Relaxed structures from a DFT study of these cases:
- an S vacancy with added H near the interface of amorphous SiO2 on monolayer MoS2
- an S vacancy near the interface of amorphous SiO2 on monolayer MoS2

They can include metastable forms and reference structures, such as a clean host or a free molecule. Learned potentials proposed many of the starting structures, and made any amorphous part.

A periodic cell (H9Mo16O86S31Si41, charge -1), relaxed in r2SCAN+rVV10:
183
Lattice="12.6898 0 0 0 10.9897 0 0 0 22.2049" pbc="T T T"
S 2.364 2.771 1.385
S 11.847 2.773 1.441
S 7.111 0.027 1.515
S 10.29 0.005 1.501
S 3.938 0.056 1.492
S 5.557 2.762 1.456
S 8.706 2.761 1.503
S 0.818 5.495 1.492
S 3.954 5.533 1.462
S 7.151 5.532 1.491
S 10.319 5.513 1.507
S 11.883 8.236 1.517
S 2.376 8.252 1.536
S 5.532 8.277 1.516
S 8.721 8.277 1.518
S 0.766 10.959 1.453
Mo 0.766 1.833 2.923
Mo 10.304 1.848 3.045
Mo 3.945 1.993 2.99
Mo 2.482 4.523 3.001
Mo 5.548 4.605 3.019
Mo 11.905 4.568 3.033
Mo 2.343 10.115 3.048
Mo 7.11 1.865 3.063
Mo 8.727 4.596 3.055
Mo 0.791 7.321 3.064
Mo 3.956 7.325 3.068
Mo 10.304 7.34 3.071
Mo 7.134 7.356 3.06
Mo 5.518 10.122 3.057
Mo 8.702 10.097 3.068
Mo 11.887 10.083 3.054
H 2.092 2.606 3.94
S 7.102 0.035 4.622
S 10.297 0.015 4.597
S 0.789 0.083 4.584
S 3.906 0.152 4.556
S 11.956 2.747 4.558
S 5.486 2.821 4.613
S 8.719 2.766 4.613
S 0.863 5.421 4.57
S 3.973 5.441 4.619
S 7.13 5.512 4.596
S 10.329 5.491 4.604
S 11.9 8.245 4.629
S 2.367 8.269 4.614
S 5.531 8.268 4.603
S 8.71 8.262 4.626
H 4.936 9.018 6.62
H 11.45 6.541 6.901
O 11.1 1.355 7.137
O 4.647 9.626 7.316
H 10.859 0.482 7.463
O 10.986 3.942 7.676
H 10.287 8.385 7.723
O 11.02 6.618 7.762
O 9.761 9.198 7.817
O 0.642 2.696 7.923
Si 11.697 2.538 8.04
O 7.232 9.872 8.034
Si 5.679 10.099 8.447
Si 10.834 5.247 8.625
O 5.336 0.653 8.796
Si 8.454 9.092 8.758
O 3.116 2.124 8.891
O 8.069 7.559 9.104
Si 1.557 2.317 9.215
O 9.349 5.276 9.27
Si 4.581 1.848 9.544
O 5.508 3.159 9.454
O 6.628 5.431 9.497
O 11.407 2.235 9.634
O 0.938 0.903 9.794
O 11.986 5.139 9.761
Si 8.06 6.115 9.794
O 5.504 9.235 9.807
O 8.733 9.808 10.185
Si 5.545 4.534 10.289
O 4.066 5.169 10.277
O 1.313 3.462 10.363
O 11.203 10.74 10.439
Si 12.15 1.062 10.471
O 1.643 6.056 10.457
Si 0.574 4.866 10.699
O 3.639 7.678 10.77
Si 4.533 8.961 11.044
O 4.42 1.609 11.144
Si 3.123 6.202 11.07
Si 9.707 10.697 11.077
O 9.128 1.233 11.156
O 3.503 10.189 11.275
O 8.125 6.09 11.418
O 5.878 4.377 11.88
O 12.439 1.466 12.018
O 10.569 5.999 12.003
Si 3.765 0.536 12.152
O 9.157 3.674 12.193
O 0.177 4.975 12.291
O 6.991 2.147 12.415
Si 8.616 2.156 12.386
Si 9.156 5.3 12.367
O 5.475 8.777 12.359
O 0.767 10.073 12.524
O 9.755 10.108 12.595
O 2.373 1.151 12.689
O 3.108 5.943 12.684
O 12.562 7.601 12.756
Si 0.847 0.667 12.898
Si 11.899 6.133 12.907
Si 6.067 3.305 13.066
O 4.778 0.098 13.346
Si 0.713 8.769 13.476
Si 5.796 9.835 13.548
O 7.315 10.357 13.53
O 9.072 1.36 13.745
O 4.666 2.793 13.714
O 2.232 8.226 13.721
Si 8.864 10.726 13.815
O 8.88 5.607 13.92
Si 2.787 6.734 14.058
O 6.891 3.903 14.34
O 0.449 0.875 14.442
O 11.421 6.007 14.455
O 1.612 6.022 14.947
O 4.16 6.829 14.928
O 0.062 9.276 14.889
O 5.563 9.094 14.955
Si 9.914 6.057 15.073
Si 4.072 2.854 15.228
O 2.826 3.849 15.239
O 9.348 10.113 15.21
O 9.334 7.495 15.531
Si 0.281 10.73 15.585
O 3.572 1.404 15.731
Si 6.781 3.674 15.943
Si 4.839 7.967 15.855
Si 1.82 4.824 16.029
O 5.208 3.423 16.242
O 9.934 5.011 16.302
Si 9.249 8.916 16.289
O 7.618 2.356 16.413
O 1.645 10.702 16.446
O 11.766 0.223 16.502
O 0.518 3.95 16.494
O 3.684 8.7 16.721
O 7.38 4.92 16.795
O 5.943 7.398 16.914
Si 2.683 0.838 16.958
O 7.864 9.141 17.125
O 10.532 8.935 17.249
O 2.468 5.424 17.391
Si 8.857 4.926 17.511
O 9.612 1.115 17.602
O 1.889 2.039 17.686
Si 8.376 2.112 17.841
Si 11.169 0.83 17.868
Si 0.618 3.043 17.864
O 3.655 0.087 18.003
Si 6.68 8.405 17.98
Si 3.863 9.473 18.14
O 11.977 2.199 18.203
O 8.976 3.543 18.336
O 9.165 6.181 18.447
O 5.45 9.329 18.55
O 12.681 8.509 18.687
Si 11.165 9.085 18.73
H 6.814 0.808 18.829
O 7.359 1.584 18.975
Si 2.117 5.236 18.986
O 11.274 10.69 19.033
O 0.985 4.056 19.071
O 2.723 8.886 19.113
O 7.412 7.818 19.293
O 1.543 6.607 19.573
Si 1.315 8.204 19.597
Si 8.892 7.223 19.661
O 10.115 8.305 19.698
O 3.443 4.868 19.826
H 3.697 3.951 19.946
O 0.913 8.777 21.038
O 8.878 6.509 21.09
H 8.075 6.163 21.496
H 1.518 8.669 21.787

A periodic cell (H9Mo16O86S31Si41, charge -1), relaxed in r2SCAN+rVV10:
183
Lattice="12.6898 0 0 0 10.9897 0 0 0 22.2049" pbc="T T T"
S 2.343 2.792 1.33
S 5.568 2.796 1.386
S 11.854 2.786 1.417
S 3.896 5.504 1.431
S 0.754 5.57 1.412
S 3.939 10.986 1.387
S 7.118 0.034 1.45
S 10.293 0.046 1.478
S 0.758 0.078 1.454
S 8.713 2.787 1.459
S 7.105 5.536 1.45
S 10.269 5.56 1.457
S 2.347 8.277 1.486
S 5.518 8.265 1.452
S 8.698 8.303 1.475
S 11.864 8.301 1.485
Mo 3.953 1.862 2.861
Mo 2.224 4.55 2.942
Mo 7.106 1.874 2.994
Mo 10.302 1.888 3.022
Mo 0.781 2.007 2.952
Mo 5.509 4.586 2.975
Mo 8.692 4.622 3.011
Mo 11.865 4.636 2.977
Mo 3.924 7.34 2.998
Mo 0.758 7.357 3.028
Mo 7.107 7.364 3.011
Mo 10.278 7.381 3.03
Mo 2.367 10.143 2.993
Mo 5.511 10.116 2.99
Mo 8.692 10.122 3.026
Mo 11.883 10.137 3.029
H 2.617 2.621 3.882
S 3.919 0.122 4.513
S 0.809 0.161 4.525
S 5.453 2.766 4.515
S 3.85 5.44 4.499
S 5.504 8.269 4.546
S 7.085 0.05 4.561
S 10.283 0.05 4.57
S 8.691 2.792 4.569
S 11.932 2.851 4.555
S 0.747 5.472 4.58
S 7.078 5.518 4.551
S 10.281 5.534 4.559
S 2.359 8.296 4.559
S 8.68 8.285 4.581
S 11.878 8.291 4.593
H 4.929 9.045 6.589
H 11.595 6.53 6.979
H 10.585 0.799 7.134
O 11.422 1.271 7.116
O 4.649 9.659 7.281
O 10.987 3.911 7.679
H 10.282 8.345 7.697
O 11.049 6.586 7.773
O 9.726 9.139 7.753
O 0.708 2.759 7.947
Si 11.773 2.542 8.031
O 7.228 9.847 8.02
Si 5.679 10.085 8.435
Si 10.85 5.216 8.637
Si 8.454 9.065 8.738
O 5.363 0.636 8.817
O 3.155 2.121 8.912
O 8.064 7.542 9.118
Si 1.598 2.316 9.236
O 9.362 5.267 9.272
O 5.545 3.14 9.483
O 6.641 5.414 9.515
Si 4.615 1.833 9.569
O 11.429 2.215 9.608
O 0.964 0.893 9.769
O 12.003 5.088 9.77
Si 8.072 6.1 9.807
O 5.481 9.19 9.77
O 8.754 9.802 10.149
Si 5.564 4.519 10.316
O 4.083 5.149 10.294
Si 12.171 1.036 10.439
O 1.345 3.435 10.406
O 11.221 10.717 10.423
O 1.653 6.029 10.458
Si 0.591 4.837 10.717
O 3.636 7.658 10.794
Si 4.538 8.942 11.034
O 9.142 1.218 11.14
Si 3.129 6.177 11.084
Si 9.724 10.681 11.054
O 4.447 1.593 11.166
O 3.52 10.178 11.269
O 8.145 6.073 11.43
O 5.894 4.368 11.907
O 12.457 1.44 11.99
O 10.589 5.984 12.006
Si 3.778 0.517 12.161
O 9.18 3.656 12.186
O 0.192 4.958 12.306
O 5.505 8.772 12.333
O 7.011 2.135 12.416
Si 8.636 2.139 12.375
Si 9.179 5.28 12.373
O 0.791 10.052 12.52
O 9.762 10.085 12.57
O 2.385 1.134 12.689
O 3.101 5.911 12.695
O 12.583 7.586 12.755
Si 0.857 0.65 12.886
Si 11.918 6.122 12.913
Si 6.091 3.286 13.086
O 4.784 0.07 13.358
Si 0.733 8.754 13.478
Si 5.816 9.815 13.537
O 7.33 10.35 13.518
O 9.1 1.339 13.73
O 4.691 2.777 13.739
O 2.247 8.203 13.73
Si 8.883 10.707 13.796
O 8.906 5.58 13.928
Si 2.798 6.71 14.07
O 0.446 0.863 14.425
O 6.926 3.874 14.356
O 11.442 6.003 14.461
O 4.184 6.799 14.918
O 5.595 9.056 14.935
O 0.076 9.266 14.886
O 1.634 6.008 14.98
Si 9.937 6.041 15.08
O 9.368 10.091 15.19
Si 4.101 2.845 15.256
O 2.855 3.841 15.274
O 9.347 7.474 15.536
Si 0.299 10.724 15.578
O 3.608 1.395 15.762
Si 4.863 7.94 15.841
Si 6.812 3.655 15.961
Si 1.849 4.815 16.065
O 5.239 3.421 16.26
O 9.97 4.994 16.308
Si 9.257 8.905 16.278
O 7.635 2.331 16.437
O 1.672 10.692 16.422
O 11.796 0.219 16.509
O 0.548 3.943 16.529
O 3.707 8.681 16.696
O 7.42 4.902 16.805
O 5.964 7.372 16.903
Si 2.701 0.82 16.972
O 7.868 9.133 17.105
O 10.533 8.935 17.245
O 2.496 5.422 17.429
Si 8.897 4.904 17.519
O 9.641 1.097 17.611
O 1.897 2.009 17.701
Si 11.199 0.819 17.879
Si 8.405 2.091 17.859
Si 0.645 3.028 17.896
O 3.653 0.045 18.017
Si 6.695 8.386 17.966
Si 3.872 9.432 18.128
O 11.997 2.189 18.228
O 9.019 3.521 18.343
O 9.205 6.159 18.456
O 5.457 9.291 18.545
O 0 8.478 18.652
Si 11.181 9.071 18.719
H 6.728 0.907 18.814
O 7.408 1.557 19.006
Si 2.133 5.234 19.017
O 11.307 10.671 19.037
O 1.011 4.044 19.101
O 2.737 8.811 19.088
O 7.437 7.799 19.272
O 1.495 6.577 19.629
Si 1.309 8.182 19.583
Si 8.915 7.212 19.653
O 10.138 8.293 19.698
O 3.508 4.843 19.763
H 3.55 4.876 20.724
O 0.901 8.825 20.995
O 8.879 6.513 21.091
H 8.071 6.136 21.456
H 1.504 8.753 21.749

A periodic cell (H9Mo16O86S31Si41, net moment 1 μB), relaxed in r2SCAN+rVV10:
183
Lattice="12.6898 0 0 0 10.9897 0 0 0 22.2049" pbc="T T T"
S 2.373 2.744 1.412
S 0.771 0.018 1.507
S 5.562 2.736 1.476
S 8.727 2.728 1.526
S 11.898 2.722 1.493
S 0.783 5.511 1.472
S 3.947 5.483 1.49
S 7.129 5.478 1.523
S 10.301 5.493 1.521
S 2.376 8.23 1.547
S 5.543 8.224 1.524
S 8.719 8.245 1.536
S 11.881 8.246 1.539
S 3.966 10.96 1.463
S 7.131 10.975 1.526
S 10.305 10.978 1.536
Mo 3.935 1.802 2.967
Mo 0.836 1.874 3.03
Mo 2.321 4.543 2.997
Mo 11.909 4.57 3.044
Mo 7.123 1.82 3.071
Mo 10.32 1.823 3.086
Mo 5.519 4.552 3.052
Mo 8.72 4.561 3.077
Mo 0.782 7.31 3.081
Mo 3.952 7.298 3.073
Mo 7.133 7.312 3.077
Mo 10.302 7.321 3.088
Mo 2.373 10.098 3.057
Mo 5.528 10.07 3.071
Mo 8.712 10.064 3.092
Mo 11.899 10.082 3.092
H 2.37 2.772 3.958
S 0.825 0.067 4.614
S 3.923 0.056 4.599
S 5.467 2.718 4.588
S 8.716 2.734 4.638
S 11.959 2.763 4.595
S 0.798 5.438 4.62
S 3.9 5.419 4.592
S 7.11 5.466 4.62
S 10.316 5.471 4.62
S 5.536 8.22 4.618
S 8.709 8.225 4.646
S 11.897 8.236 4.647
S 2.372 8.25 4.622
S 7.11 10.986 4.637
S 10.299 10.98 4.636
H 4.865 8.851 6.792
O 11.206 1.358 7.113
H 11.815 6.695 7.227
O 4.627 9.617 7.326
H 10.784 0.572 7.476
O 10.992 3.962 7.67
H 10.258 8.375 7.714
O 11.04 6.643 7.796
O 9.719 9.183 7.762
O 0.661 2.749 7.932
Si 11.72 2.567 8.046
O 7.211 9.871 8.011
Si 5.668 10.108 8.455
Si 10.842 5.256 8.643
O 5.319 0.668 8.747
Si 8.435 9.095 8.743
O 3.119 2.143 8.884
O 8.049 7.566 9.098
Si 1.565 2.335 9.227
O 9.343 5.298 9.238
O 5.518 3.157 9.448
Si 4.583 1.854 9.536
O 6.625 5.434 9.489
O 11.399 2.239 9.621
O 0.931 0.916 9.772
O 11.996 5.12 9.768
Si 8.053 6.123 9.792
O 5.518 9.267 9.827
O 8.734 9.825 10.153
Si 5.546 4.534 10.287
O 4.063 5.161 10.26
O 1.322 3.462 10.388
O 1.644 6.059 10.447
O 11.197 10.746 10.421
Si 12.147 1.065 10.46
Si 0.583 4.868 10.719
O 3.656 7.674 10.723
Si 4.529 8.962 11.048
O 9.122 1.239 11.143
O 4.426 1.591 11.128
Si 3.131 6.206 11.053
Si 9.701 10.704 11.064
O 3.488 10.181 11.274
O 8.132 6.089 11.411
O 5.875 4.383 11.875
O 12.436 1.474 12.004
O 10.574 5.993 12.001
Si 3.758 0.532 12.145
O 9.156 3.674 12.186
O 0.185 4.989 12.304
O 6.987 2.153 12.411
Si 8.612 2.157 12.379
Si 9.159 5.298 12.367
O 5.457 8.767 12.368
O 0.757 10.084 12.513
O 9.743 10.104 12.576
O 2.368 1.16 12.669
O 3.122 5.961 12.665
O 12.552 7.613 12.753
Si 0.843 0.677 12.889
Si 11.898 6.144 12.915
Si 6.064 3.311 13.064
O 4.771 0.098 13.339
Si 0.709 8.781 13.467
Si 5.787 9.835 13.549
O 7.307 10.352 13.518
O 9.068 1.355 13.734
O 4.663 2.796 13.708
O 2.229 8.238 13.701
Si 8.856 10.722 13.801
O 8.879 5.606 13.919
Si 2.783 6.747 14.04
O 6.884 3.915 14.337
O 0.451 0.887 14.433
O 11.414 6.019 14.461
O 1.598 6.028 14.911
O 4.146 6.839 14.925
O 0.066 9.287 14.883
O 5.553 9.104 14.96
Si 9.907 6.061 15.075
Si 4.065 2.862 15.22
O 2.822 3.862 15.227
O 9.343 10.11 15.196
O 9.317 7.493 15.537
Si 0.275 10.743 15.577
O 3.563 1.414 15.727
Si 6.772 3.683 15.939
Si 4.824 7.975 15.853
Si 1.803 4.836 15.998
O 5.198 3.433 16.24
O 9.926 5.017 16.308
Si 9.238 8.921 16.281
O 7.609 2.364 16.406
O 11.75 0.231 16.485
O 0.508 3.957 16.468
O 1.629 10.722 16.455
O 3.669 8.71 16.72
O 7.37 4.927 16.799
O 5.927 7.406 16.915
Si 2.674 0.856 16.957
O 7.854 9.153 17.118
O 10.519 8.938 17.247
O 2.441 5.457 17.36
Si 8.848 4.928 17.513
O 9.603 1.122 17.6
O 1.891 2.067 17.684
Si 8.364 2.115 17.833
Si 0.61 3.061 17.845
Si 11.163 0.841 17.853
O 3.644 0.102 18.003
Si 6.668 8.418 17.97
Si 3.853 9.488 18.133
O 11.974 2.209 18.19
O 8.96 3.545 18.342
O 9.155 6.173 18.467
O 5.44 9.342 18.548
O 12.667 8.513 18.701
Si 11.154 9.099 18.722
H 6.775 0.825 18.782
O 7.342 1.579 18.963
O 0.966 4.09 19.045
Si 2.104 5.262 18.953
O 11.271 10.702 19.024
O 2.716 8.901 19.117
O 7.403 7.829 19.284
H 3.935 4.108 19.528
O 1.538 6.616 19.594
Si 1.31 8.214 19.592
Si 8.884 7.243 19.652
O 10.106 8.323 19.703
O 3.441 4.89 19.782
O 0.921 8.787 21.047
O 8.851 6.562 21.109
H 8.068 6.077 21.385
H 1.577 8.708 21.752

A periodic cell (H9Mo16O86S31Si41, charge +1), relaxed in r2SCAN+rVV10:
183
Lattice="12.6898 0 0 0 10.9897 0 0 0 22.2049" pbc="T T T"
S 0.836 0.017 1.517
S 4.035 0.018 1.52
S 2.437 2.75 1.459
S 5.603 2.719 1.516
S 8.781 2.726 1.545
S 11.961 2.72 1.504
S 0.878 5.506 1.506
S 4.001 5.5 1.516
S 7.19 5.479 1.543
S 10.373 5.489 1.533
S 8.784 8.244 1.546
S 11.954 8.24 1.549
S 10.365 10.974 1.545
S 2.451 8.249 1.575
S 5.604 8.246 1.551
S 7.189 10.981 1.555
Mo 0.882 1.853 3.042
Mo 3.991 1.853 3.047
Mo 2.436 4.542 3.045
Mo 7.186 1.823 3.107
Mo 10.381 1.82 3.099
Mo 5.576 4.555 3.075
Mo 8.789 4.561 3.092
Mo 11.987 4.564 3.059
Mo 0.855 7.319 3.104
Mo 4.025 7.315 3.111
Mo 7.196 7.319 3.092
Mo 10.371 7.319 3.098
Mo 2.438 10.119 3.088
Mo 5.597 10.083 3.114
Mo 8.776 10.063 3.109
Mo 11.962 10.077 3.103
H 2.434 2.76 4.028
S 0.871 0.064 4.636
S 3.99 0.069 4.637
S 5.55 2.743 4.634
S 12.016 2.755 4.605
S 0.878 5.442 4.629
S 3.99 5.438 4.633
S 7.18 5.471 4.637
S 10.39 5.471 4.634
S 10.363 10.976 4.649
S 8.79 2.739 4.659
S 5.616 8.231 4.654
S 8.778 8.221 4.658
S 11.958 8.236 4.661
S 2.437 8.269 4.654
S 7.19 10.986 4.672
O 11.167 1.411 7.091
H 4.54 8.614 7.197
O 4.556 9.565 7.336
H 10.76 0.628 7.48
O 10.978 4.004 7.661
H 12.008 6.929 7.748
H 10.193 8.345 7.693
O 9.644 9.148 7.697
O 0.638 2.775 7.92
O 11.081 6.692 7.859
Si 11.697 2.606 8.047
O 7.152 9.857 7.972
Si 5.618 10.102 8.444
O 5.27 0.672 8.655
Si 10.828 5.281 8.664
Si 8.381 9.09 8.713
O 3.089 2.151 8.854
O 7.992 7.567 9.09
Si 1.539 2.343 9.217
O 9.309 5.315 9.197
O 5.499 3.14 9.426
Si 4.554 1.843 9.499
O 6.596 5.422 9.475
O 11.372 2.254 9.609
O 0.897 0.921 9.739
O 11.981 5.116 9.779
Si 8.018 6.121 9.784
O 5.495 9.291 9.829
O 8.705 9.842 10.1
O 4.034 5.129 10.242
Si 5.522 4.513 10.275
Si 12.117 1.069 10.443
O 1.302 3.457 10.387
O 1.628 6.054 10.436
O 11.164 10.753 10.383
Si 0.57 4.864 10.732
O 3.667 7.647 10.67
Si 3.12 6.192 11.036
Si 4.504 8.946 11.046
Si 9.669 10.707 11.033
O 9.093 1.241 11.12
O 4.407 1.54 11.08
O 3.443 10.145 11.273
O 8.115 6.079 11.398
O 5.854 4.368 11.86
O 12.41 1.469 11.985
O 10.556 5.976 11.997
Si 3.728 0.509 12.121
O 9.13 3.666 12.176
O 0.174 4.987 12.312
O 6.963 2.142 12.404
Si 8.587 2.148 12.367
Si 9.137 5.289 12.364
O 5.431 8.749 12.363
O 0.724 10.079 12.495
O 9.707 10.091 12.536
O 2.343 1.155 12.634
O 3.114 5.966 12.648
O 12.522 7.609 12.746
Si 0.819 0.672 12.872
Si 11.874 6.138 12.919
Si 6.043 3.302 13.057
O 4.746 0.088 13.314
Si 0.683 8.779 13.454
Si 5.762 9.827 13.538
O 7.283 10.338 13.503
O 9.052 1.337 13.713
O 4.638 2.788 13.69
O 2.207 8.238 13.677
Si 8.835 10.705 13.777
O 8.855 5.6 13.913
Si 2.762 6.749 14.023
O 6.858 3.912 14.328
O 0.436 0.885 14.417
O 11.389 6.011 14.462
O 1.573 6.027 14.884
O 4.12 6.839 14.915
O 0.047 9.286 14.872
O 5.522 9.108 14.953
Si 9.881 6.049 15.075
Si 4.035 2.858 15.201
O 2.79 3.855 15.2
O 9.333 10.089 15.167
O 9.293 7.478 15.543
Si 0.255 10.744 15.563
O 3.539 1.41 15.711
Si 4.797 7.975 15.844
Si 6.739 3.683 15.93
Si 1.775 4.833 15.969
O 5.163 3.438 16.225
O 9.897 5.003 16.307
Si 9.22 8.915 16.267
O 7.571 2.361 16.399
O 0.48 3.959 16.45
O 1.604 10.721 16.448
O 11.727 0.232 16.47
O 3.642 8.705 16.716
O 7.338 4.924 16.796
Si 2.649 0.858 16.943
O 5.905 7.41 16.905
O 7.838 9.157 17.106
O 10.501 8.934 17.239
O 2.419 5.458 17.33
Si 8.816 4.917 17.509
O 9.579 1.126 17.578
O 1.867 2.07 17.668
Si 11.138 0.848 17.833
Si 8.332 2.107 17.82
Si 0.585 3.064 17.825
O 3.618 0.105 17.994
Si 6.648 8.425 17.953
Si 3.834 9.493 18.12
O 11.95 2.213 18.177
O 8.918 3.536 18.344
O 9.129 6.157 18.475
O 5.421 9.349 18.537
H 6.726 0.822 18.737
O 12.638 8.518 18.733
Si 11.126 9.108 18.715
O 7.317 1.55 18.95
Si 2.085 5.264 18.92
O 0.944 4.096 19.026
O 11.243 10.712 19.011
O 2.702 8.907 19.118
O 7.381 7.832 19.271
H 4.001 4.213 19.362
O 1.52 6.613 19.58
Si 8.862 7.249 19.636
Si 1.3 8.211 19.585
O 3.431 4.887 19.741
O 10.076 8.334 19.702
O 8.82 6.58 21.11
O 0.958 8.765 21.072
H 8.107 5.958 21.28
H 1.705 8.808 21.677

A periodic cell (H9Mo16O86S31Si41, charge +1), relaxed in r2SCAN+rVV10:
183
Lattice="12.6898 0 0 0 10.9897 0 0 0 22.2049" pbc="T T T"
S 2.624 2.625 1.454
S 5.795 2.6 1.509
S 12.15 2.598 1.523
S 1.06 5.376 1.51
S 4.189 5.369 1.509
S 10.558 5.371 1.544
S 1.024 10.887 1.522
S 4.222 10.882 1.509
S 8.977 2.603 1.556
S 7.382 5.363 1.551
S 2.631 8.119 1.564
S 5.796 8.12 1.555
S 8.972 8.127 1.567
S 12.137 8.116 1.566
S 7.384 10.859 1.561
S 10.556 10.856 1.566
Mo 1.098 1.74 3.035
Mo 4.166 1.737 3.022
Mo 2.624 4.397 3.028
Mo 7.372 1.702 3.107
Mo 10.57 1.698 3.118
Mo 5.766 4.434 3.073
Mo 8.974 4.44 3.102
Mo 12.173 4.444 3.072
Mo 1.047 7.192 3.107
Mo 4.206 7.188 3.101
Mo 7.382 7.197 3.109
Mo 10.559 7.199 3.115
Mo 8.965 9.944 3.125
Mo 2.626 9.988 3.08
Mo 5.785 9.963 3.108
Mo 12.153 9.955 3.114
S 5.711 2.623 4.626
S 12.239 2.636 4.628
S 1.081 5.298 4.631
S 4.169 5.294 4.624
S 7.362 5.346 4.644
S 10.576 5.349 4.638
S 2.63 8.139 4.647
S 1.086 10.941 4.637
S 4.163 10.957 4.619
S 8.968 2.618 4.666
S 5.785 8.111 4.656
S 8.964 8.102 4.675
S 12.158 8.108 4.675
S 7.367 10.87 4.675
S 10.561 10.852 4.661
H 4.848 8.76 6.85
H 0.825 2.674 6.959
H 11.588 6.74 7.044
O 10.881 1.383 7.202
O 4.572 9.535 7.351
H 10.653 0.489 7.492
O 10.859 4.01 7.674
O 10.884 6.702 7.701
H 10.178 8.486 7.688
O 9.669 9.304 7.808
O 0.494 2.694 7.877
O 7.145 9.946 8.012
Si 11.409 2.579 8.096
Si 5.593 10.14 8.442
O 5.182 0.706 8.633
Si 10.723 5.361 8.607
O 3.015 2.204 8.809
Si 8.359 9.169 8.756
O 7.973 7.632 9.078
O 9.244 5.363 9.231
Si 1.511 2.355 9.283
O 5.429 3.196 9.399
Si 4.505 1.888 9.471
O 6.527 5.491 9.465
O 11.36 2.338 9.68
O 11.924 5.245 9.681
O 0.833 0.967 9.763
Si 7.948 6.191 9.783
O 5.481 9.394 9.867
O 3.959 5.161 10.24
O 8.645 9.88 10.178
O 1.187 3.563 10.275
Si 5.459 4.569 10.258
O 1.588 6.145 10.404
O 11.108 10.816 10.415
Si 12.063 1.113 10.512
Si 0.489 4.998 10.663
O 3.671 7.692 10.667
O 4.303 1.601 11.045
Si 3.078 6.257 11.028
O 9.064 1.309 11.142
Si 4.482 9.004 11.058
Si 9.611 10.763 11.084
O 3.396 10.185 11.29
O 8.03 6.152 11.398
O 5.8 4.413 11.838
O 12.389 1.544 12.024
O 10.479 6.048 11.968
Si 3.685 0.558 12.12
O 9.06 3.739 12.175
O 0.092 5.066 12.238
O 6.904 2.192 12.384
Si 8.528 2.218 12.382
Si 9.061 5.364 12.358
O 5.395 8.804 12.384
O 0.666 10.143 12.508
O 2.301 1.206 12.643
O 3.046 6.027 12.637
O 9.683 10.175 12.592
O 12.455 7.677 12.729
Si 0.786 0.723 12.917
Si 11.8 6.208 12.887
Si 5.986 3.354 13.043
O 4.727 0.161 13.294
Si 0.62 8.831 13.46
O 7.247 10.397 13.527
Si 5.724 9.888 13.553
O 8.987 1.419 13.734
O 4.58 2.841 13.669
O 2.142 8.29 13.673
Si 8.789 10.784 13.824
O 8.791 5.685 13.905
Si 2.71 6.805 14.024
O 6.81 3.959 14.308
O 11.334 6.055 14.429
O 0.397 0.934 14.453
O 1.527 6.074 14.883
O 4.076 6.908 14.899
O 12.675 9.336 14.876
O 5.457 9.187 14.969
Si 9.831 6.118 15.063
Si 3.982 2.906 15.186
O 2.732 3.896 15.173
O 9.288 10.176 15.213
O 9.277 7.561 15.522
Si 0.213 10.78 15.594
O 3.491 1.454 15.692
Si 6.691 3.736 15.915
Si 4.75 8.031 15.852
Si 1.734 4.876 15.968
O 5.113 3.491 16.199
O 9.845 5.065 16.285
Si 9.19 8.976 16.293
O 7.522 2.417 16.387
O 0.436 4.008 16.449
O 1.58 10.744 16.444
O 11.698 0.274 16.505
O 3.593 8.74 16.733
O 7.29 4.983 16.768
Si 2.615 0.897 16.935
O 5.868 7.461 16.896
O 7.803 9.194 17.124
O 2.4 5.485 17.319
O 10.472 8.985 17.259
Si 8.766 4.983 17.491
O 9.537 1.196 17.563
O 1.817 2.104 17.647
Si 8.286 2.17 17.812
Si 0.547 3.11 17.827
Si 11.088 0.907 17.855
O 3.597 0.156 17.978
Si 6.606 8.462 17.967
Si 3.793 9.542 18.133
O 11.907 2.27 18.187
O 8.868 3.603 18.325
O 9.082 6.233 18.437
O 5.381 9.392 18.539
Si 11.076 9.167 18.748
H 6.707 0.864 18.761
O 12.598 8.609 18.777
O 7.274 1.618 18.943
Si 2.06 5.313 18.914
O 0.927 4.137 19.021
O 11.165 10.775 19.036
O 2.657 8.981 19.13
O 7.328 7.864 19.284
H 3.908 4.19 19.498
O 1.482 6.672 19.529
Si 8.815 7.284 19.641
Si 1.266 8.267 19.609
O 10.02 8.381 19.71
O 3.398 4.962 19.752
O 8.805 6.579 21.09
O 0.953 8.768 21.112
H 8.078 5.993 21.317
H 1.681 8.715 21.742
